Computed values

PBEsol on HSE06 geometries gives a Re_Zn center in zincite (zinc oxide) (charge +2, spin 3/2, about Cs symmetry, nucleus: Zn with 4 O at 1.96 to 2.07 Å, 3.47 Å from the atom with the most spin, mean of 2 alike) (remark: another electronic state than HSE06's) a quadrupole coupling eQVzz/h of ⁶⁷Zn of 12.2 MHz and a net spin on the atom (in its Voronoi cell) of 0.013 electrons.